First-principles data

BLYP gives Na₈Tl₂ClF₇Br₂ (Pm, no. 6) an electron effective mass m* of 0.73 m0.
r2SCAN predicts that SnSi₄C₃Ge₂ (P3m1, no. 156) has a DOS within ~0.4 eV of E_F of 0.147 states/eV per atom.
MACE-MPA-0+D3(BJ) (machine-learned potential) gives Sb4SeTe5 (P2/m) a compression modulus of 36 GPa.
HSE06@PBE gives the (110) surface of MgCdO2 (P4/mmm) (11.5 Å film) a valence band maximum below the vacuum level of 5.36 eV.